MnP-type platinum silicide, (010) facet, t_film = 7.2 Å by DFT (PBEsol) -> mean nearest-neighbor separation 2.370 Å, film thickness (nucleus to nucleus) 5.372 Å, shortest interatomic distance 2.343 Å
cubic platinum dibismuthide, (001) facet, t_film = 6.8 Å by DFT (PBE) -> mean nearest-neighbor separation 2.729 Å, film thickness (nucleus to nucleus) 4.864 Å, shortest interatomic distance 2.725 Å
monoclinic hafnium titanate [P2/c], (001) facet, t_film = 7.7 Å by DFT (PBE) -> mean nearest-neighbor separation 1.949 Å, film thickness (nucleus to nucleus) 6.086 Å, shortest interatomic distance 1.844 Å
chalcopyrite copper indium sulfide [I4̄2d], (110) facet, t_film = 7.8 Å by DFT (PBEsol) -> mean nearest-neighbor separation 2.282 Å, film thickness (nucleus to nucleus) 6.239 Å, shortest interatomic distance 2.185 Å
boron phosphide, film with its surfaces parallel to the (110) planes, approximately 8 Å thick, with As on the outermost P sites by DFT-LDA -> mean nearest-neighbor separation 1.917 Å, out-of-plane distance between the outermost atoms 6.949 Å, nearest-neighbour separation between a substitutional atom and the host film 1.976 Å
tetragonal Fe₂CuNi [P4/mmm], (110) facet, t_film = 5.4 Å by DFT (PBE) -> mean nearest-neighbor separation 2.471 Å, film thickness (nucleus to nucleus) 3.538 Å, shortest interatomic distance 2.447 Å
monoclinic Ti₅NbN₆ [C2/m], (100) facet, t_film = 13.5 Å by DFT (PBEsol) -> mean nearest-neighbor separation 2.061 Å, film thickness (nucleus to nucleus) 12.09 Å, shortest interatomic distance 1.979 Å
gold, (111) facet, t_film = 9.5 Å by DFT (PBEsol) -> mean nearest-neighbor separation 2.895 Å, film thickness (nucleus to nucleus) 7.095 Å, shortest interatomic distance 2.887 Å
orthorhombic manganese phosphide, (001) facet, t_film = 5.8 Å by DFT (PBE) -> mean nearest-neighbor separation 2.280 Å, film thickness (nucleus to nucleus) 5.174 Å, shortest interatomic distance 2.249 Å
rhombohedral MgZnO₂ [R3̄m], (112̄0) facet, t_film = 8.9 Å by DFT-LDA -> mean nearest-neighbor separation 2.018 Å, film thickness (nucleus to nucleus) 7.349 Å, shortest interatomic distance 1.979 Å
m-zirconium dioxide, (010) facet, t_film = 5.2 Å by DFT (PBE) -> mean nearest-neighbor separation 1.981 Å, film thickness (nucleus to nucleus) 4.150 Å, shortest interatomic distance 1.936 Å
tungsten, (111) facet, t_film = 14.6 Å by DFT (PBEsol) -> mean nearest-neighbor separation 2.630 Å, film thickness (nucleus to nucleus) 13.11 Å, shortest interatomic distance 2.480 Å
orthorhombic VWN₂ [Imm2], (100) facet, t_film = 8.4 Å by DFT (PBEsol) -> mean nearest-neighbor separation 2.045 Å, film thickness (nucleus to nucleus) 6.824 Å, shortest interatomic distance 1.964 Å
tetragonal In₃GaTe₄ [I4̄2m], (100) facet, t_film = 12.4 Å by r2SCAN meta-GGA -> mean nearest-neighbor separation 2.875 Å, film thickness (nucleus to nucleus) 11.44 Å, shortest interatomic distance 2.627 Å
AgSc, (110) film, about 7 Å thick, with Zn for the outermost Sc by DFT (PBEsol) -> mean nearest-neighbor separation 2.724 Å, out-of-plane distance between the outermost atoms 4.472 Å, nearest-neighbour separation between a substitutional atom and the host film 2.643 Å
InGaPAs [Cm], (010) surface, 6.2 Å film by DFT (PBE) -> mean nearest-neighbor separation 2.453 Å, film thickness (nucleus to nucleus) 4.746 Å, shortest interatomic distance 2.341 Å
tetragonal RuRhAl₂ [P4/mmm], (110) facet, t_film = 8.4 Å by DFT (PBEsol) -> mean nearest-neighbor separation 2.545 Å, film thickness (nucleus to nucleus) 6.289 Å, shortest interatomic distance 2.518 Å
trigonal In₂SeS [P3̄m1], 2D sheet, 2 ML by PBE+D3(BJ) -> mean nearest-neighbor separation 2.593 Å, out-of-plane distance between the outermost atoms 13.59 Å, average spacing between adjacent layers 8.404 Å
beta-Ga2O3 [C2/m], (100) surface, 11.9 Å film by DFT (PBEsol) -> mean nearest-neighbor separation 1.867 Å, film thickness (nucleus to nucleus) 10.05 Å, shortest interatomic distance 1.831 Å
trigonal palladium ditelluride [P3̄m1], (101̄0) facet, t_film = 17.7 Å by DFT (PBE) -> mean nearest-neighbor separation 2.693 Å, film thickness (nucleus to nucleus) 16.52 Å, shortest interatomic distance 2.682 Å
tetragonal tungsten digermanide [I4/mmm], (001) facet, t_film = 12.3 Å by DFT (PBEsol) -> mean nearest-neighbor separation 2.676 Å, film thickness (nucleus to nucleus) 10.95 Å, shortest interatomic distance 2.662 Å
hexagonal LiCu₂Cd [P6₃/mmc], (101̄0) facet, t_film = 11.0 Å by DFT (PBEsol) -> mean nearest-neighbor separation 2.472 Å, film thickness (nucleus to nucleus) 9.600 Å, shortest interatomic distance 2.381 Å
hexagonal MgCdZnTe₃ [P6₃mc], (101̄0) facet, t_film = 11.6 Å by DFT (PBEsol) -> mean nearest-neighbor separation 2.690 Å, film thickness (nucleus to nucleus) 9.855 Å, shortest interatomic distance 2.530 Å
tetragonal YMnSi [P4/nmm], (100) facet, t_film = 3.9 Å by DFT (PBEsol) -> mean nearest-neighbor separation 2.505 Å, film thickness (nucleus to nucleus) 2.038 Å, shortest interatomic distance 2.369 Å